Q: What does r²SCAN+rVV10 give for the band of the antisymmetric Mo-C stretch of C bonded to Mo and O (3 modes per cell) at the reacting site after the step Mo(CO)6 → Mo(CO)5* + CO* on bare Cu(111) (0.9 nm² cell) (remark: the product may have lower forms)?
A: The bond length averaged over the stretching bonds is 2.059 angstrom and the bond-projected interatomic force constant in Cartesian coordinates is 4.4 eV/Å².

Q: What does optB88-vdW//rev-vdW-DF2 give for the reaction CH3OH* → CH3O* + H* on Ru(0001) precovered with 2.9 PF3 per nm² (1.02 nm² cell) (remark: not checked against measurements)?
A: The ΔE of reaction with adsorbates at infinite separation is -0.48 eV.